According to GGA-PBEsol, MgSnS2 in P4/mmm has a computed band gap of 0.00 eV. At the GGA-PBEsol level, orthorhombic ZnHgSTe in #25 (+4.5% shear strain between [100] and [001]) shows a lowest optical phonon at the zone centre (negative if imaginary) of 31.84 cm⁻¹. According to SevenNet-0 (machine-learned potential), hexagonal Ta3SnS6 in #193 (+1% biaxial strain in the (11-20) plane) has a volume of 22.0 Å³/atom. At the GGA-PBEsol level, Li2BrCl in R-3m shows a volume of 18.0 Å³/atom. According to rev-vdW-DF2, HfPdS4 in P2/m has a formation energy of -0.96 eV/atom. At the GGA-PBE level, B3As2Sb in Imm2 (Imm2 order) shows a lattice constant a of 3.513 Å, a lattice constant b of 10.54 Å, a lattice constant c of 4.978 Å, a density of 5.478 g/cm³ and a mean distance to the nearest neighbour of 2.112 Å. According to GGA-PBEsol, rhombohedral Rb2SBr3I3 in #160 (remark: doubtful) has a mean electron effective mass of 0.25 m_e. At the GGA-PBE level, trigonal CdZn3S4 in #156 shows a bulk modulus of 59 GPa.